DFT results

silanol-terminated α-quartz SiO2(0001) slab (geminal SiOH: 9.7 nm⁻²), C atom (in C12H31N4W; bonded to 3 H and C; one of 6 alike) of reacted W(NtBu)2(NMe2)2 (turned into C12H31N4W (with H from the slab, on O)), adsorbate coverage of 0.70 per nm² by HSE06 ΔSCF on r2SCAN+rVV10 geometries (remark: its lab check passed, but had no case like this; other products may be lower) => core-level C 1s binding energy (from the vacuum level of the adsorbate-free surface, calibrated to one measured line) 290.07 eV